{"compound": "RuO4/H2 thermal ALD process for Ru on Ru(0001)", "system": "doses: 10 Pa for 2 s then 100 Pa for 10 s, with 5 s purges", "method": "a mean-field microkinetic model on RPBE//rev-vdW-DF2 (worse than guessing on published processes)", "remark": "this model missed its lab check; no growth of Ru; that may be false, as this functional puts deposition too far uphill", "net Ru gain per ALD cycle at a substrate temperature of 100 °C [atoms/nm²]": 0.00}